First-principles data

According to optB86b-vdW, a WS2 multilayer of 6 layers in the AbA BcB CaC BcB AbA BcB stacking order (bottom-up stacking notation, uppercase anions) (remark: not checked against measurements) has a spacing between the facing atomic planes of layers 1 and 2 (from the bottom) of 3.067 Å, a spacing between the facing atomic planes of layers 2 and 3 (from the bottom) of 3.065 Å, a spacing between the facing atomic planes of layers 3 and 4 (from the bottom) of 3.065 Å, a spacing between the facing atomic planes of layers 4 and 5 (from the bottom) of 3.066 Å and a spacing between the facing atomic planes of layers 5 and 6 (from the bottom) of 3.068 Å.